{"compound": "intermetallic Sc6Zn5Sn", "space_group": "Cmmm", "system": "(010)-oriented surface, slab thickness = 14.2 Å", "method": "DFT (r2SCAN)", "work function [eV]": 3.80}
{"compound": "intermetallic RuIr3", "space_group": "I4/mmm", "system": "Ir-site Fe (site 2 of 2), 1-in-24 replacement", "method": "rVV10", "remark": "doubtful", "net spin moment of the cell [μB]": 1.978}
{"compound": "As5GaIn7Sb3", "space_group": "R3m", "system": "neutral As-on-In antisite defect (site 5 of 7), 48-atom cell, chemical potentials of the pure elements", "method": "r2SCAN+rVV10", "remark": "doubtful: it includes the strain energy of another functional's geometry", "formation energy [eV]": 2.10}
{"compound": "NbWO4", "space_group": "I41md", "method": "DFT-PBEsol", "formation energy [eV/atom]": -2.29}